Calculated properties

HSE06-D3(BJ)//r2SCAN+rVV10 run on amorphous SiO2 terminated by -OSi(CH₃)₃ at 2.1 nm⁻² and -OH at 2.1 nm⁻², etch step (*O)3Si(OSi(CH3)3) + H2O(g) → (*O)3Si(OH) + Si(CH3)3(OH)(g) (H2O replacing OSi(CH3)3), at the silicon atom originally bound to oxygen at 1.59, 1.61, 1.65 and 1.65 Å, with the 1.59 Å bond being cleaved, 1.45 nm² slab model (remark: not checked against measurements; one patch of a glass that a learned potential made; one site of one small amorphous model) finished: adsorption energy of the pre-reaction complex (negative if exothermic) = -0.31 eV, energy of reaction for infinitely separated reactants and products = 0.36 eV, energy of the adsorbed products relative to the separated reactants = -0.20 eV, E_des of the gaseous product = 0.56 eV